First-principles data

Formula & Space group & Case & Functional & Remark & Electron effective mass m* [mₑ] \\
\hline
monoclinic Ba₃La₃AsP₂Se₃ & Cm & - & DFT (PBEsol) & doubtful & 0.33 \\
MgZnPb6S8 & P-1 & - & DFT (PBEsol) & doubtful & 0.25 \\
triclinic Ag₄Al₃GaTe₈ & P1 & - & r2SCAN meta-GGA & - & 0.15 \\
orthorhombic NaCuCd₄In₂S₈ & Amm2 & - & DFT-LDA & - & 0.10 \\
K2LiAg3V2O8 & P-4 & - & optB88-vdW & - & 0.84 \\
BaTa2O6 & C2/m & - & SG4 & - & 1.07 \\
monoclinic Bi₂Sb₄SeTe₈ & C2/m & free-standing 2D crystal, 1-layer & rVV10 & - & 0.09 \\
monoclinic CaPb₂O₂Cl₂ & C2/m & free-standing 2D crystal, 1-layer & HSE06 hybrid DFT & - & 0.42 \\
monoclinic BaSr₃SnS₅ & Cm & - & r2SCAN meta-GGA & - & 0.27 \\
AlBiV2O8 & P-1 & - & LAK & doubtful & 2.60 \\
orthorhombic Ga₂AlAsP₂ & C222₁ & - & DFT (PBEsol) & - & 0.34 \\
LaTlSSe & R3m & - & rMS-RPBEl & - & 0.89 \\
LiBa2CuP2 & P-6m2 & - & HSE06 hybrid DFT & - & 0.58 \\
orthorhombic Zr₂O₂TeS & Imma & - & rev-vdW-DF2 & - & 0.41 \\
monoclinic Tl₄C₂SeS₅ & C2 & - & r2SCAN meta-GGA & doubtful & 1.92 \\
NaAcPb2S4 & I4/mmm & - & r2SCAN meta-GGA & - & 0.19 \\
monoclinic ordered Mg₀.₅Zn₀.₅Te & Pm & - & DFT (PBEsol) & - & 0.13 \\
rhombohedral ordered Hg₀.₅Zn₀.₅O & R3̄m & - & r²SCAN+D3(BJ) & - & 0.35 \\
monoclinic lithium platinate & C2/m & - & DFT (PBEsol) & - & 1.22 \\
monoclinic AgCdGaTe₃ & Cm & - & r²SCAN+D3(BJ) & - & 0.07 \\
triclinic NbSe₂Cl₂ & P1̄ & - & HSE06+D3 & doubtful & 1.23 \\
monoclinic platinum(III) bromide & C2/c & - & r2SCAN meta-GGA & - & 0.55 \\
trigonal Mg₂SeI₂ & P3̄m1 & - & rVV10 & - & 0.36 \\
trigonal YHBrI & P3̄m1 & free-standing 2D crystal, 1-layer & MS0 & - & 2.56 \\